Computed values

Compound & Symmetry & Method & Shear modulus [GPa] & Modulus of elasticity [GPa] & Poisson's ratio & Theoretical density [g/cm³] & K [GPa] & AU \\
\hline
NH4InCl4 & I41/a & r²SCAN+rVV10 & 6.0 & 16.2 & 0.34 & 2.51 & 16.7 & 1.2 \\
CuInSr & C2/m & DFT-r2SCAN & 15.9 & 41.6 & 0.31 & 5.66 & 35.7 & 3.2 \\